{"formula": "TiNbMo6", "sg": "P4/mmm", "case": "+3% shear strain between [110] and [001]", "xc": "r²SCAN", "density of states within about 0.2 eV of the Fermi level [states/eV per atom]": 0.579, "energy relative to the unstrained cell [meV/atom]": 3.187, "shear stress [GPa]": 2.043}
{"formula": "Sr2AuO2I", "sg": "R-3m", "xc": "HSE03", "calculated smallest direct gap [eV]": 3.546}
{"formula": "Ni₉Ru₂Cr", "sg": "P4/mmm", "xc": "r²SCAN", "energy of formation [eV per atom]": 0.08}
{"formula": "InSbO₄", "sg": "Cmcm", "xc": "HSE06", "volume [Å³ per atom]": 14.7}
{"formula": "HgMnSSe", "sg": "P3m1", "xc": "LDA", "remark": "not the ground state", "density of states within about 0.2 eV of the Fermi level [states/eV per atom]": 0.195, "mean Fermi velocity [10⁵ m/s]": 1.947, "spin polarisation near the Fermi level [%]": -35.06, "largest spin moment on one atom [μB]": 4.083}
{"formula": "wolframite-type MoMgO₄", "sg": "P2/c", "xc": "SevenNet-l3i5 (machine-learned potential)", "bulk modulus [GPa]": 129}
{"formula": "Co₂Fe₃Mn₂", "sg": "Cm", "xc": "r²SCAN", "remark": "doubtful", "volume [Å³ per atom]": 12.2}
{"formula": "In₂CuAgS₄", "sg": "I4̄2m", "xc": "vdW-DF-cx", "remark": "doubtful: it includes the strain energy of another functional's geometry", "energy of formation [eV per atom]": -0.50}